Simulation summary

Calculations on Ga6 Sn1 Te10 (C2, no. 5) with r²SCAN+rVV10 yield a mean electron mass of 0.47 electron masses.
With r2SCAN meta-GGA, we obtain for Ag2 Bi1 F6 (C2/m, no. 12) a mean electron mass of 9.40 electron masses.
With r2SCAN meta-GGA, we obtain for Mg1 N2 V1 (P2/c, no. 13) a mean electron mass of 1.10 electron masses.
With r2SCAN meta-GGA, we obtain for K3 O6 Sr2 Ta1 (C2/m, no. 12) a mean electron mass of 0.59 electron masses.
With r²SCAN+rVV10, we obtain for In1 S3 Sc1 (Cmc2<sub>1</sub>, no. 36) a mean electron mass of 1.20 electron masses.
With r²SCAN+U, we obtain for Co2 Fe3 Mo5 O30 Sr10 (P-1, no. 2) a mean electron mass of 5.20 electron masses.
With r2SCAN meta-GGA, we obtain for Ca1 Li4 O8 Si2 Sr1 (Pbcm, no. 57) a mean electron mass of 0.62 electron masses.
Calculations on Ba1 Br9 Cs3 Pb2 (P-3m1, no. 164) with r²SCAN+rVV10 yield a mean electron mass of 0.51 electron masses.